Calculated properties

delafossite AgFeO2 (space group R-3m) by r2SCAN+U → G-modulus 41 GPa, E-modulus 112 GPa